DFT results

ZrSBr (Pmmn)
functional: rev-vdW-DF2
density: 4.67 g/cm³
energy above competing phases: -2 meV/atom
states at Fermi level: 0.39 per eV per atom

Ta2MnBa3O9 (P-3m1, no. 164)
functional: DFT (r2SCAN)
density: 7.68 g/cm³
energy above competing phases: -52 meV/atom
cohesive energy: 6.55 eV/atom
measured: density = 7.709 g/cm³ (hexagonal perovskite, ceramic, X-ray density)